Calculated properties

When Ti diffusion along the Σ7 (21-30)[0001] symmetric tilt grain boundary in hcp Ru is calculated with RPBE (remark: the same calculation in r2SCAN missed its lab check; may depend on the cell's width), the migration barrier of the Ti interstitial or interstitialcy (along [0001]) is 1.61 eV and the migration barrier of the Ti interstitial or interstitialcy (along [4-510]) is 3.72 eV.